DFT results

When columbium [#229] (under (112)[11-1] shear, all other stress components relaxed) is calculated with DFT-r2SCAN (remark: the structure may change to another form before the highest stress), the bond length d of the most stretched Nb–Nb pair at a shear strain of 8.8% is 3.030 Å, the bond length d of the most stretched Nb–Nb pair at a shear strain of 10.5% is 3.059 Å, the bond length d of the most stretched Nb–Nb pair at a shear strain of 14% is 3.112 Å, the bond length d of the most stretched Nb–Nb pair at a shear strain of 17.5% is 3.163 Å, the bond length d of the most stretched Nb–Nb pair at a shear strain of 21% is 3.215 Å and the bond length d of the most stretched Nb–Nb pair at a shear strain of 24.5% is 3.269 Å.